[DFT (LDA)] bilayer of boron phosphide on MoSSe (Se-Mo-S from the bottom) sliding from AbA Bc to AbA Ca stacking, site order bottom to top, uppercase = anion, coherently strained layers (remark: not checked against measurements; only one of the two stackings is stable, so it can't switch): change in the electrostatic potential rise from the vacuum below to the vacuum above = -7.0 mV, 2D switchable OOP polarization (half the absolute change in dipole moment per area) = 0.031 pC/m